First-principles data

crystal & space group & functional & volume per atom [A^3/atom] \\
\hline
Ba₃Ca & Pm3̄m & DFT-PBE & 58.8 \\